First-principles data

We ran rev-vdW-DF2 on BiSbAsTe3SI in R3m and found that its calculated density is 6.26 g/cm³ and its energy relative to competing phases is 24 meV per atom.
We ran HSE06 on Zr2N2Te in P63/mmc and found that its calculated density is 6.81 g/cm³ and its energy relative to competing phases is -58 meV per atom.
We ran r2SCAN on C14 MgCo2 in P63/mmc and found that its calculated density is 6.00 g/cm³, its energy of cohesion is 3.68 eV/atom and its DOS at EF is 0.77 per eV per atom.
When CaNi3O6 in Cmmm is calculated with r2SCAN, the calculated density is 5.33 g/cm³, the energy of cohesion is 4.73 eV/atom and the DOS at EF is 0.138 per eV per atom.